Computed values

L10 TiGa [P4/mmm], (101) surface | r²SCAN | γ<sub>surf</sub> 1.7 J m⁻²
Nb<sub>6</sub>Cu<sub>7</sub> [No. 166], (10-11) surface | r²SCAN | γ<sub>surf</sub> 2.2 J m⁻²
Tl2PbSb [Pbcm], (010) surface | r2SCAN+rVV10 | γ<sub>surf</sub> 0.4 J m⁻²
V<sub>5</sub>Se<sub>4</sub> [No. 87], (310) surface | GGA-PBEsol | γ<sub>surf</sub> 0.8 J m⁻²
NiPt<sub>4</sub> [No. 87], (121) surface | r²SCAN | γ<sub>surf</sub> 1.7 J m⁻²
Zn<sub>2</sub>Sn<sub>3</sub>O<sub>8</sub> [No. 186], (10-13) surface | r²SCAN (remark: may be polar) | γ<sub>surf</sub> 1.1 J m⁻²
RuAsTe [No. 14], (100) surface | r²SCAN | γ<sub>surf</sub> 0.9 J m⁻²
La<sub>9</sub>Ni<sub>5</sub>O<sub>19</sub> [No. 42], (001) surface | r²SCAN | γ<sub>surf</sub> 0.9 J m⁻²